Simulation summary

Task: estimate the PBE0-D3(BJ) result for gaseous [Mo(OMe)5]2 (remark: a ground state's spin is unsure).
Answer: energy of the triplet relative to the singlet 0.4 kJ mol⁻¹

Q: What does PBE0-D3(BJ)//ωB97X-D3(BJ) give for gaseous RhCp(CO)?
A: The singlet–triplet gap (E$_T$ − E$_S$) is -0.2 kJ mol⁻¹.

Q: What does r2SCAN-D4//PBE0-D3(BJ) give for gaseous Ni(Me-amd)2 (Me-amd: N,N'-dimethylacetamidinate)?
A: The energy of the triplet relative to the singlet is 34.4 kJ/mol.

Task: estimate the ωB97M(2)//PBE0-D3(BJ) result for gaseous HfMe2.
Answer: energy of the triplet relative to the singlet 42.3 kJ mol⁻¹